Simulation summary

Within OFR2, W₂FeB₂ (P4/mbm, no. 127) is found to have a density of states within about 0.2 eV of the Fermi energy of 0.433 states/eV per atom, a spin polarisation of the electronic states near the Fermi level of -29.49 % and a largest on-site spin moment of 1.680 μB.

Nb₂Ru₇ (C2/m, no. 12) was studied in PBEsol (remark: doubtful: it relaxed to a cell whose proportions differ from the given one's by over 8%), where its density of states within about 0.2 eV of the Fermi energy equals 1.221 states/eV per atom.

Zr2Pt2Se7Te (P3m1) was studied in LDA, where its density of states within about 0.4 eV of the Fermi energy equals 0.291 states/eV per atom.

MoNi4 (I4/m) was studied in SCAN+rVV10, where its density of states within about 0.2 eV of the Fermi energy equals 0.972 states/eV per atom.

Within r2SCAN, Ba₄HgPb₂ (R3̄m, no. 166) is found to have a density of 6.336 g/cc, a mean nearest-neighbour distance of 3.643 Å, a unit-cell edge length a of 5.999 Å, a c-axis lattice parameter of 29.38 Å and a first-shell ⟨d⟩ at the Ba site of 3.666 Å.

Co₅Pd₄Ni (P3m1, no. 156) (under uniaxial strain of -2% in the [11̄00] direction) was studied in PBEsol, where its mean strain normal to the load axis equals 0.630 %.

Within GW (G0W0@r2SCAN), V₂MoO₈ (Cmm2, no. 35) (+1.5% uniaxial deformation along [100], cell otherwise fixed) is found to have a calculated VBM–CBM gap of 2.00 eV.

LaPdAuSn₂ (P4/nmm, no. 129) was studied in MVS, where its density of states within about 0.2 eV of the Fermi energy equals 0.369 states/eV per atom.

Within PBEsol, α′-gallium(III) sulfide (Cc, no. 9) is found to have an electron effective mass of 0.22 m_0.

C10H2CuF12O4 (P-1) was studied in rVV10, where its frequency of the lowest Γ-point optical mode (negative values denote imaginary frequencies) equals 28.57 1/cm.

FePtPdCo (I4̄m2, no. 119) was studied in PBEsol, where its density equals 13.24 g/cc, its mean nearest-neighbour distance equals 2.636 Å, its unit-cell edge length a equals 3.755 Å, its c-axis lattice parameter equals 7.403 Å and its average distance from the Co site to its 12 nearest neighbors equals 2.643 Å.

TiMoTaO₆ (P3̄1c, no. 163) (under uniaxial strain of +3% in the [112̄0] direction) was studied in PBEsol, where its volume per atom equals 11.1 Å3/atom.

full-Heusler FeCo₂Ga (under 6 GPa pressure) was studied in r2SCAN, where its density of states within about 0.2 eV of the Fermi energy equals 0.329 states/eV per atom, its mean Fermi velocity ⟨v_F⟩ equals 5.580 10⁵ m/s, its spin polarisation of the electronic states near the Fermi level equals 10.87 %, its Hill shear modulus equals 117.0 GPa, its isotropic Young's modulus in the Voigt–Reuss–Hill (VRH) scheme equals 300.5 GPa and its C11 equals 322.2 GPa.

Within HSE06, Sr₂Ag₂CoO₂Se₂ (I4/mmm, no. 139) is found to have a formation enthalpy of -1.53 eV per atom.

Within LDA, Mn₂CoPt (P4/mmm, no. 123) (remark: doubtful) is found to have a mean Fermi velocity ⟨v_F⟩ of 3.573 10⁵ m/s.

SrCu₂Se₄ (I4₁/a, no. 88) (+3.6% isotropic strain within the (001) plane) was studied in optPBE-vdW, where its volume per atom equals 26.3 Å3/atom.

Ta₈Ru₃Zn (P4/mmm, no. 123) was studied in MACE-MPA-0 (machine-learned potential) (remark: without LO-TO splitting), where its highest phonon wavenumber at q = 0 (without LO–TO splitting) equals 181 1/cm.

A sheet of CrAsS4 (on the lattice of CrPS4) was studied in r2SCAN, where its electron affinity χ equals 5.44 eV.

Sn5GePb4 (Cm) was studied in optPBE-vdW (remark: doubtful: it includes the strain energy of another functional's geometry), where its formation enthalpy equals 0.17 eV per atom.

Within LDA, TiIr (Pm-3m) (at 4 GPa) is found to have a calculated VBM–CBM gap of 0.00 eV. As measured, TiIr (phase not stated) at ambient pressure has a band gap of 0 eV (a metal, no gap).

Hf₃ZrO₈ (P4̄m2, no. 115) (-1% isotropic strain within the (001) plane) was studied in r2SCAN (remark: doubtful), where its hole effective mass m_h* harmonically averaged over directions equals 1.229 m_0 and its E(ε) − E(0) equals 4.601 meV atom⁻¹.

Within RS-DDH, C10H8As3O6V (C2) is found to have a calculated E_g (direct) of 3.539 eV.

Rh₅InAl₄ (P4/mmm, no. 123) was studied in PET-OMAD-S (machine-learned potential), where its compression modulus equals 181 GPa.

Within HSE06, LiNbCoAl (F-43m) is found to have a unit-cell edge length a of 5.881 Å, a density of 6.068 g/cc, a mean nearest-neighbour distance of 2.546 Å, a shortest Co–neighbor distance in the first coordination shell of 2.546 Å and a distance from cobalt to the furthest atom in its first coordination sphere of 2.546 Å.